DFT results

(0001) face of hexagonal-phase La₂O₃ after hydroxylation, with OH at an areal density of 10.0 nm⁻², F atom (bonded to Mo, and to La of the surface; accepting 2 H bonds from O) of intact adsorbed MoF6, θ = 0.83 nm⁻²; r²SCAN ΔSCF on r²SCAN+rVV10 geometries (remark: not checked against measurements; one of several forms of this termination; the surface is metastable, as it has a lower form; a bond of the surface opens); initial-state contribution to the fluorine 1s chemical shift from fluorine bonded to molybdenum in MoF₆ vapour: -3.69 eV